Relaxed structures from a DFT study of the gas-phase reaction MoO2(acac)2 + SiH3NHSiH3 → MoO2(N(SiH3)2)(acac) + Hacac; second reactant: a molecular model of an imide bridge, surface modeled: silicon nitride, Hacac: acetylacetone (enol), acac: acetylacetonate

They can include metastable forms and fragments. Learned potentials proposed many of the starting structures.

A free molecule (5 C, 13 H, 1 Mo, 1 N, 4 O and 2 Si atoms, singlet), relaxed in ωB97X-D3(BJ):
26
pbc="F F F"
Mo 0.841 -0.437 -1.23
C 2.904 -0.933 2.61
H 3.866 -0.664 2.148
H 2.857 -2.032 2.648
H 2.854 -0.523 3.627
C 1.79 -0.428 1.737
O 1.794 -0.891 0.542
C 0.831 0.46 2.228
H 0.895 0.796 3.262
C -0.242 0.884 1.431
C -1.313 1.786 1.974
H -1.143 2.053 3.025
H -2.287 1.285 1.869
H -1.35 2.699 1.359
O -0.386 0.531 0.214
O 1.374 -1.893 -1.866
O 1.788 0.799 -1.833
Si -1.839 1.046 -2.188
H -1.011 2.243 -1.908
H -2.939 0.965 -1.191
H -2.458 1.194 -3.532
N -0.852 -0.379 -2.198
Si -1.361 -1.829 -3.006
H -2.741 -1.597 -3.518
H -0.465 -2.159 -4.14
H -1.407 -2.974 -2.063

The reactants' complex (10 C, 21 H, 1 Mo, 1 N, 6 O and 2 Si atoms, singlet), relaxed in ωB97X-D3(BJ):
41
pbc="F F F"
Mo -1.6 1.533 -0.794
C 1.003 -1.335 -3.12
H 0.914 -0.778 -4.065
H 0.946 -2.413 -3.32
H 1.983 -1.09 -2.683
C -0.076 -0.862 -2.18
O -0.048 0.35 -1.854
C -1.041 -1.789 -1.694
H -0.989 -2.82 -2.042
C -1.979 -1.476 -0.727
C -2.888 -2.522 -0.152
H -2.707 -2.585 0.931
H -3.934 -2.209 -0.295
H -2.727 -3.506 -0.611
O -2.139 -0.298 -0.205
C 1.242 4.728 -1.475
H 1.423 4.482 -2.533
H 0.454 5.496 -1.448
H 2.161 5.125 -1.025
C 0.746 3.498 -0.768
O -0.331 3.004 -1.279
C 1.427 2.976 0.321
H 2.333 3.482 0.65
C 1.027 1.801 1.008
C 1.877 1.27 2.133
H 2.339 0.325 1.806
H 1.238 1.036 2.996
H 2.667 1.973 2.428
O -0.009 1.143 0.72
O -2.505 1.599 -2.196
O -2.489 2.355 0.357
Si -0.682 -1.892 3.354
H -0.298 -0.805 4.297
H -2.169 -1.918 3.291
H -0.208 -3.197 3.886
N 0.045 -1.681 1.811
H -0.124 -0.788 1.355
Si 1.039 -2.8 0.971
H 1.83 -2.067 -0.054
H 1.972 -3.462 1.923
H 0.282 -3.885 0.284
